amorphous HfO2 with 6.7 OH per nm², reaction O-H* + SiCl4 → O-SiCl3* + HCl, 1.19 nm² cell; r2SCAN+rVV10 (remark: one patch of a glass that a learned potential made); newly formed Si-O bond length in the product: 1.57 angstrom